DFT results

Calculations on the (1 0 0) face of high-temperature BaGeO3 (6.8 Å slab) with HSE12 yield a theoretical bandgap energy of 5.60 eV.
With DFT-PBEsol, we obtain for Re substituting for Zn in ZnO2 (Pa-3) (1 in 8) a total spin moment per cell of 7 μ_B and a largest single-site spin moment (m_max) of 0.654 μ_B.
Calculations on the neutral Pb vacancy (4-fold site) in Pb4F7I (Cmcm) (24-atom simulation cell) with sX-LDA (remark: doubtful: the moment doesn't fit the electron count, so bands are partly filled on this k-mesh) yield a theoretical largest Eg near the Fermi energy of 4.100 eV, a theoretical E_gap (HOMO-LUMO) of 0.000 eV, a total spin moment per cell of 0.501 μ_B and a largest single-site spin moment (m_max) of 0.259 μ_B.
Calculations on TiW2Mo4Al (R-3m) with DFT-r2SCAN yield an a of 4.449 angstrom and a lattice constant c of 21.75 angstrom.